formula, symmetry, system, method, lattice constant a [Å], lattice constant b [Å], lattice constant c [Å], density [g/cm³], mean distance to the nearest neighbour [Å], shortest distance from Se to its first shell of neighbours [Å]
Mg2Zn2S3Se, Pm, +0.8% axial strain in the [010] direction, r2SCAN meta-GGA, 6.440, 3.992, 6.844, 3.346, 2.380, 2.449